First-principles data

With RPBE//rev-vdW-DF2, we obtain for the reaction Ti(CH3CH(CH3)O)3(NH3)* → Ti(CH3CH(CH3)O)3* + NH3* on N/Ti-terminated TiN(100) (remark: the saddle is mainly another motion than the bond's breaking) an activation barrier relative to the adsorbed reactant of 0.20 eV.
Calculations on the reaction Ru(EtCp)(dmpd)* → Ru(EtCp)* + dmpd* on Ru(10-11) (dmpd: 2,4-dimethylpentadienyl) with rev-vdW-DF2 (remark: this method missed its lab check; the path may rise further; only an estimate, as no saddle converged) yield an activation barrier relative to the adsorbed reactant of 0.49 eV and a transition-state level on the energy profile, with the gas-phase reactant as zero of -1.31 eV.